Simulation summary

At the r2SCAN with HSE06 band edges level, H_i in tetragonal Cu2S shows a number of unpaired electrons (q = +1) of 0.00, a number of unpaired electrons (q = 0) of 1 and a number of unpaired electrons (q = -1) of 0.00.